Calculated properties

Crystal & Symmetry & Functional & Remark & me* [m₀] \\
\hline
PbZn3S4 & I-42m & DFT-r2SCAN & - & 0.36 \\
Rb2PoCl6 & Fm-3m & DFT-PBEsol & - & 0.56 \\
ordered SrSe0.5S2.5 & P1 & mTASK & - & 0.60 \\
Ag3AuTeSe & Cm & r2SCAN+D3(BJ) & - & 0.19 \\
ordered CdSn0.5Ge0.5P2 & I-4 & DFT-r2SCAN & - & 0.09 \\
Sc2SbAsO6 & R3m & DFT-HSE06 & - & 0.72 \\
Bi2S2Se & R-3m & DFT (LDA) & - & 0.17 \\
In2ZnSnN4 & Pm & TASK & doubtful: the gap is so narrow that the bands may be inverted & 0.06 \\
BaAsO3 & Fm-3m & HLE17 & - & 0.26 \\
K3TaS2Se2 & Fmm2 & r2SCAN+D3(BJ) & - & 1.15 \\
Na2RaSnSe4 & I-42m & mBEEF & - & 0.35 \\
TlPN2 & Fd-3m & GAM & - & 0.26 \\
ordered In0.8Al0.2Sb0.2P0.8 & Imm2 & r2SCAN+D3(BJ) & - & 0.09 \\
SrLa2O4 & C2/m & mTASK & - & 1.72 \\
Cs2PtS2 & Immm & mBJ & doubtful & 0.81 \\
HgZn2S3 & R3m & mBJ & - & 0.25 \\